Computed values

[r2SCAN ΔSCF on r2SCAN+rVV10 geometries] amorphous SiO₂ with a surface OH density of 4.1 nm⁻², C atom (in C9H24HfN3; bonded to 2 H, N and C; one of 3 alike) of the adsorbed product of the step O-H* + Hf(NEtMe)4 → O-Hf(NEtMe)3* + HNEtMe, areal coverage of 0.69 per square nanometer (remark: its lab check passed, but had no case like this; one small patch, and a learned potential made the glass; the surface is metastable, as it has a lower form; the product may have lower forms): C 1s core ionization energy (relative to the vacuum level of the surface with no adsorbate, calibrated using one experimental peak) = 291.13 eV